Computed values

crystal  system  method  remark  energy relative to the bulk cubic (fluorite, Fm-3m) phase and free H2O at 0 K [meV per cation]
isolated slab of 6 cation layers cleaved from bulk Fm-3m fluorite CeO2 parallel to (100)  4 H2O(ads) per side per cell, cell area 29 Å²  r²SCAN on r²SCAN+rVV10 geometries  not checked against measurements  -227.5